Calculated properties

wurtzite AlN doped with 8.33% B on the cation sites, (0001) film, 0% biaxial strain, one Al44B4N48 SQS, lowest-barrier unconstrained switching path found, 48 f.u. | r2SCAN meta-GGA (remark: not checked against measurements) | polarisation switching barrier 81.7 meV per formula unit
amorphous InGaO_x (In/Ga = 1/1), Ga atom (bonded to 4 O at 1.81 to 1.90 Å), pristine, quenched model 4 | LAK on r2SCAN geometries (remark: such values missed their lab check; a learned potential made the glass) | ⁷¹Ga quadrupolar coupling constant C_Q -11.2 MHz
amorphous In-Ga-Zn oxide (In:Ga:Zn = 4:2:3), Zn atom (bonded to 4 O at 1.89 to 2.03 Å), defect-free, quenched sample 6 | HSE06 on r2SCAN geometries (remark: such values missed their lab check; a learned potential made the glass) | nuclear quadrupole coupling constant C_Q of ⁶⁷Zn 25.2 MHz
clean silicon (001) 2×1 surface with SB steps of the rebonded type, reaction C2H4(g) → C2H4* (addition to dangling bonds; one C atom bonds to each site) at two neighbouring rebonded atoms at a step's foot (bare Si and bare Si), in-plane supercell area 4.73 nm² | r2SCAN+rVV10 (remark: a structure isn't fully relaxed; the steps were kept buckled, though a level form with spins is lower in some methods) | r(C-Si) of the shorter of the two newly formed bonds in the final state 1.94 Å | final-state C–Si bond length (longer of the two bonds formed) 1.95 Å